Simulation summary

* CdSnGe2O7 in C2: LDA calculated smallest direct gap 1.995 eV